DFT results

Compound & Symmetry & Case & experimental value & Method & Remark & Result \\
\hline
FeNi5 & P4/mmm & - & - & HSE & - & N(E) within ~0.2 eV of E$_F$ 0.432 states/eV per atom; DOS spin polarization near E$_F$ -52.49 %; highest spin magnetic moment among all atomic sites 3.175 μB \\
As$_2$Se$_3$ & P$\bar{3}$m1, No. 164 & - & As2Se3 (phase not stated): smallest direct gap 2.2 eV (single crystal, optical absorption and photoconduction) & HISS & - & computed E$_g$^dir 1.216 eV \\
Hf$_3$Zr$_3$Ti$_2$N$_8$ & Cm, No. 8 & neutral missing titanium atom (VTi) (site 2 of 2), 48-site supercell & - & HSEsol & - & N(E) within ~0.4 eV of E$_F$ 0.253 states/eV per atom \\
In5P2Sb3 & Immm & (010) surface, 5.8 Å film & - & r²SCAN & - & E$_{surf}$ 0.31 J/m^2 \\
Sr2AuIn7 & P4mm & neutral B interstitial, 30-atom cell & - & HSE & - & N(E) within ~0.4 eV of E$_F$ 0.256 states/eV per atom \\
Pd$_5$Au & C2/m, No. 12 & neutral carbon at an interstitial site (C$_\text{i}$), 36-site supercell & - & GGA-PBEsol & - & N(E) within ~0.4 eV of E$_F$ 1.355 states/eV per atom \\
HgZn$_3$S$_4$ & Amm2, No. 38 & - & - & WC & - & VRH shear modulus G 21.01 GPa; Young's modulus (Voigt–Reuss–Hill average) 58.12 GPa; Voigt-Reuss-Hill Poisson ratio ν$_{VRH}$ 0.384; polycrystalline P-wave velocity 4.574 km s⁻¹; isotropic aggregate V$_S$ 1.988 km s⁻¹; elastic-constant Debye temperature T$_D$ 244.3 K \\
NbRhPtCu & I-4m2 & (100) surface, 3.9 Å film & - & LDA & doubtful: it includes the strain energy of another functional's geometry & E$_{surf}$ 2.78 J/m^2 \\
Ge$_{11}$C & C2, No. 5 & - & - & r²SCAN & - & unit cell dimension a 8.160 Å; b-axis length 8.083 Å; c-axis length 7.002 Å; calculated density 5.840 g/cm³; nearest-neighbor distance averaged over all atoms 2.292 Å; angle between the a and c axes of the conventional cell 93.16 deg \\
BaPtPdIn2 & P4/nmm & neutral Pd vacancy, 30-atom cell, from the pure elements & - & HSE & doubtful: it includes the strain energy of another functional's geometry & E$_f$ 1.27 eV \\
Sc2AlN3 & P21/m & - & - & r²SCAN & - & formation energy per atom -1.85 eV atom⁻¹ \\
Ag$_2$HgGeS$_3$Te & Cm, No. 8 & - & - & r²SCAN & - & computed bandgap 0.21 eV \\
Pb$_3$CdSnTe$_5$ & Cm, No. 8 & indium incorporated on the lead sublattice (InPb) (site 2 of 3), 1/9 substitution & - & r²SCAN & - & substitution energy 0.44 eV \\
CaCu$_8$As$_4$ & I4/m, No. 87 & (101) slab, 7.1 Å slab & - & GGA-PBEsol & - & electron work function 4.65 eV \\
SrNi$_2$Ge & P6$_3$/mmc, No. 194 & palladium incorporated on the nickel sublattice (PdNi), 1/16 substitution & - & LDA & doubtful: it includes the strain energy of another functional's geometry & substitution energy -0.28 eV \\
Pb3CdS4 & Imm2 & (100) surface, 4.1 Å film & - & HSE & - & electron affinity (EA) 2.58 eV \\
InGaAs$_2$ & Amm2, No. 38 & selenium incorporated on the arsenic sublattice (SeAs) (next to 1 As and 5 In), 1/24 substitution & - & HSE & doubtful: the cells may differ in a second way, such as a distortion that only some of them made, so their differences needn't come from the stated change & N(E) within ~0.4 eV of E$_F$ 0.252 states/eV per atom \\
CoAl$_7$ & P2/m, No. 10 & germanium incorporated on the aluminum sublattice (GeAl) (site 2 of 5), 14.3% Ge doping & - & r²SCAN & - & unit cell dimension a 4.664 Å; b-axis length 2.826 Å; c-axis length 9.109 Å; average nearest-neighbor distance at the 12-coordinate dopant site 2.841 Å; volumetric strain based on volume per atom 0.881 % \\
CdHg$_4$SeTe$_4$ & Imm2, No. 44 & (010) slab, 9.1 Å slab & - & r²SCAN & - & E$_{surf}$ 0.17 J/m^2 \\
Rb$_2$In$_2$As$_2$O & C2/m, No. 12 & - & - & r²SCAN & doubtful & reciprocal of the direction-averaged inverse hole effective mass 0.481 m₀ \\
TlFeS$_2$ & C2/m, No. 12 & neutral thallium self-interstitial (Tl$_\text{i}$), 32-site supercell & - & r²SCAN & doubtful: the cells may be in different spin or electronic states, so their differences needn't come from the stated change & N(E) within ~0.4 eV of E$_F$ 0.396 states/eV per atom \\
Ca3Mg2In2 & Immm & (100) surface, 9.3 Å film & - & BLYP & - & E$_{surf}$ 0.54 J/m^2 \\
Co$_2$NiCu$_3$ & P3m1, No. 156 & - & - & SCAN+rVV10 & - & N(E) within ~0.2 eV of E$_F$ 0.620 states/eV per atom; DOS spin polarization near E$_F$ -52.19 %; highest spin magnetic moment among all atomic sites 1.926 μB \\
SrPd$_4$Si & Pmma, No. 51 & yttrium incorporated on the strontium sublattice (YSr), 1/4 substitution & - & HSE & - & N(E) within ~0.4 eV of E$_F$ 0.250 states/eV per atom \\